When Ta substituting for Al at the Σ3 (112)[1$\bar{1}$0] symmetric tilt grain boundary in NiAl with the CsCl structure (replacing Al at the most open boundary site, coverage of one solute atom per 0.80 nm²) is calculated with r²SCAN (remark: not checked against measurements), the segregation energy relative to a substitutional site in bulk NiAl (negative = favorable segregation) is -0.05 eV.